Simulation summary

Compound, Symmetry, System, lab value, Theory, Result
tetragonal TaTi₂Mo₅, #139, -, -, r2SCAN meta-GGA, frequency of the lowest Γ-point optical mode (negative values denote imaginary frequencies) 126.1 cm⁻¹
rhombohedral NaLi₂BiBr₆, #148, -, -, DFT (PBEsol), frequency of the lowest Γ-point optical mode (negative values denote imaginary frequencies) 48.47 cm⁻¹; mean clamped-ion dielectric constant 3.819; mean long-wavelength refractive index 1.954; birefringence Δn (ne − no) -0.227
trigonal SrCa₂S₃, #164, -, -, DFT (PBEsol), "frequency of the lowest Γ-point optical mode (negative values denote imaginary frequencies) 105.7 cm⁻¹; mean clamped-ion dielectric constant 5.108; orientation-averaged phonon thermal conductivity at room temperature 8.936 W/m-K; lattice contribution to the thermal conductivity normal to the c axis at room temperature 9.817 W/m-K; lattice contribution to the c-axis thermal conductivity at room temperature 7.174 W/m-K; mean phonon thermal conductivity κph at room temperature, excluding phonon-isotope scattering 9.192 W/m-K"
tetragonal Zn₅S₂SeTe₂, #119, -, -, r2SCAN meta-GGA, "frequency of the lowest Γ-point optical mode (negative values denote imaginary frequencies) 47.11 cm⁻¹; orientation-averaged phonon thermal conductivity at room temperature 9.544 W/m-K; lattice contribution to the thermal conductivity normal to the c axis at room temperature 11.17 W/m-K; mean phonon thermal conductivity κph at room temperature, excluding phonon-isotope scattering 9.879 W/m-K"
WGe, P213, -4.5% uniaxial strain along [111], -, DFT (PBEsol), frequency of the lowest Γ-point optical mode (negative values denote imaginary frequencies) 87.14 cm⁻¹
trigonal SrBi₂O₆, #162, at 12 GPa, -, DFT (PBEsol), frequency of the lowest Γ-point optical mode (negative values denote imaginary frequencies) 64.60 cm⁻¹; mean clamped-ion dielectric constant 4.594; mean long-wavelength refractive index 2.143; birefringence Δn (ne − no) -0.258
tetragonal Rb₂AuH₅, #107, (001) plane strained biaxially by +2.4%, -, r2SCAN meta-GGA, frequency of the lowest Γ-point optical mode (negative values denote imaginary frequencies) 61.34 cm⁻¹
tetragonal InGaSb₂, #115, -, -, PET-MAD-S 1.6 (machine-learned potential), frequency of the lowest Γ-point optical mode (negative values denote imaginary frequencies) 41.02 cm⁻¹
MnB2, P63/mmc, -, -, r2SCAN meta-GGA, frequency of the lowest Γ-point optical mode (negative values denote imaginary frequencies) 142.3 cm⁻¹
CuInBi, P63mc, -, -, DFT (PBEsol), frequency of the lowest Γ-point optical mode (negative values denote imaginary frequencies) 40.95 cm⁻¹
wurtzite boron nitride, -, -, "BN (cubic, F-43m): thermal conductivity 6 W/(cm K), or 600 W/(m K) (300 K); BN (hexagonal (α-BN), P63/mmc): thermal conductivity 2.9 W/(m K) (along c); BN (hexagonal, P63/mmc): thermal conductivity 585 W/(m K) (in the basal plane, bulk, boron-10 isotopically enriched)", rVV10, "frequency of the lowest Γ-point optical mode (negative values denote imaginary frequencies) 476.1 cm⁻¹; orientation-averaged phonon thermal conductivity at room temperature 561.5 W/m-K; lattice contribution to the thermal conductivity normal to the c axis at room temperature 575.0 W/m-K; lattice contribution to the c-axis thermal conductivity at room temperature 534.8 W/m-K; mean phonon thermal conductivity κph at room temperature, excluding phonon-isotope scattering 1079 W/m-K"
Li4AgCl5, R-3m, -, -, HSE06 hybrid DFT, frequency of the lowest Γ-point optical mode (negative values denote imaginary frequencies) 44.05 cm⁻¹
cubic CaYCuAl, #216, at the lattice parameters of CaYCuGa, -, HSE06 hybrid DFT, frequency of the lowest Γ-point optical mode (negative values denote imaginary frequencies) 76.44 cm⁻¹
orthorhombic NaBiZr₂O₆, #44, -, -, r2SCAN+D3(BJ)-ATM, frequency of the lowest Γ-point optical mode (negative values denote imaginary frequencies) 15.11 cm⁻¹; mean clamped-ion dielectric constant 5.002; mean long-wavelength refractive index 2.236
orthorhombic Rh₂CdHg₃, #65, uniaxial strain ε = -1.5% along [010], -, DFT (PBEsol), frequency of the lowest Γ-point optical mode (negative values denote imaginary frequencies) 70.68 cm⁻¹
tetragonal YSc₃Ag₄, #123, -, -, DFT (PBEsol), frequency of the lowest Γ-point optical mode (negative values denote imaginary frequencies) 20.77 cm⁻¹
cubic Rb₃SO₄F, #215, -, -, HSE06 hybrid DFT, frequency of the lowest Γ-point optical mode (negative values denote imaginary frequencies) 34.90 cm⁻¹
rhombohedral CaY₂SnO₆, #146, (10-10) plane strained biaxially by +1.5%, -, HSE06 hybrid DFT, frequency of the lowest Γ-point optical mode (negative values denote imaginary frequencies) 145.7 cm⁻¹
monoclinic Cu₂Sc₂STe₃, #5, -, -, r2SCAN meta-GGA, frequency of the lowest Γ-point optical mode (negative values denote imaginary frequencies) 59.54 cm⁻¹
2H-SnS2, P-3m1, +0.8% biaxial strain in the (10-10) plane, -, r2SCAN+D3(BJ), frequency of the lowest Γ-point optical mode (negative values denote imaginary frequencies) 204.4 cm⁻¹
Nb4Mo, I4/m, -0.5% biaxial strain in the (001) plane, -, PET-OMAD-S (machine-learned potential), frequency of the lowest Γ-point optical mode (negative values denote imaginary frequencies) 136.9 cm⁻¹
orthorhombic Rb₂Li₄PSb, #25, -, -, PET-MAD-S 1.6 (machine-learned potential), frequency of the lowest Γ-point optical mode (negative values denote imaginary frequencies) 46.22 cm⁻¹
TlTeS, P1, +0.75% biaxial strain in the (001) plane, -, DFT (PBEsol), frequency of the lowest Γ-point optical mode (negative values denote imaginary frequencies) 31.85 cm⁻¹
SrPdAg4, F-43m, -, -, HSE06 hybrid DFT, frequency of the lowest Γ-point optical mode (negative values denote imaginary frequencies) 28.15 cm⁻¹
rhombohedral NiPt, #166, -, -, DFT (PBEsol), frequency of the lowest Γ-point optical mode (negative values denote imaginary frequencies) 56.01 cm⁻¹
tetragonal InScCu₂O₂Te₂, #99, at 5 GPa, -, HSE06 hybrid DFT, frequency of the lowest Γ-point optical mode (negative values denote imaginary frequencies) 47.42 cm⁻¹
RbK2InCl4, P2/m, +1.5% biaxial strain in the (001) plane, -, r2SCAN meta-GGA, frequency of the lowest Γ-point optical mode (negative values denote imaginary frequencies) 17.35 cm⁻¹; mean clamped-ion dielectric constant 2.714; mean long-wavelength refractive index 1.647
tetragonal Ir₅Rh₃, #123, -, -, DFT (PBEsol), frequency of the lowest Γ-point optical mode (negative values denote imaginary frequencies) 68.50 cm⁻¹
tetragonal BaMg₂Au₂, #139, -, -, DFT (PBEsol), frequency of the lowest Γ-point optical mode (negative values denote imaginary frequencies) 66.30 cm⁻¹; phonon-limited in-plane resistivity ρab at room temperature 13.08 micro-ohm cm; phonon-limited electrical resistivity ρc at room temperature 15.75 micro-ohm cm; EPC constant λ 0.277; mean free path le of conduction electrons at room temperature 11.57 nm
rhombohedral Pb₃CdSe₂Te₂, #160, at the lattice parameters of Hg₃CdSe₂Te₂, -, r2SCAN meta-GGA, frequency of the lowest Γ-point optical mode (negative values denote imaginary frequencies) -40.63 cm⁻¹
tetragonal Ta₂Tl, #139, -, -, MACE-MPA-0 (machine-learned potential), frequency of the lowest Γ-point optical mode (negative values denote imaginary frequencies) 65.52 cm⁻¹
rock-salt tantalum(IV) carbide, #225, uniaxial strain ε = +1.5% along [111], -, r2SCAN meta-GGA, frequency of the lowest Γ-point optical mode (negative values denote imaginary frequencies) 527.0 cm⁻¹